Computed values

At the HSE06 level, Pb3SnS4 (space group C2/c) (-0.5% uniaxial strain along [001]) (remark: doubtful: the cell may not be fully relaxed) shows a shortest distance from Sn to its first shell of neighbours of 2.890 Å and a longest distance from Sn to its first shell of neighbours of 2.963 Å.